Simulation summary

compound	case	theory	remark	shortest Rh-Rh bond distance [Å]	largest bonded Rh–Rh distance [Å]	Rh–Mo(ads) bond length [Å]
uncovered (111) face of rhodium	surface Rh atom (bonded to 9 Rh, and to Mo of the adsorbate; 0.1 Å below the adsorbate-free surface's top heavy atom) beside intact adsorbed MoCl5, coverage 1.01 per nm²	r²SCAN+rVV10	includes a rearrangement of the slab	2.60	2.74	2.42